formula; space group; functional; remark; B/G ratio; longitudinal wave velocity [km s⁻¹]; sound velocity vT (shear mode) [km s⁻¹]; mean sound speed [km s⁻¹]; Debye temp. [K]; κL,min [W/m·K]
La1 P1 Te1; Pnma, no. 62; r²SCAN+rVV10; -; 1.68; 4.08; 2.35; 2.61; 255; 0.53
Mn3 Zr1; R-3m, no. 166; r²SCAN; metallic, and in good metals electrons carry most of the heat; 1.15; 5.10; 3.24; 3.56; 420; 1.0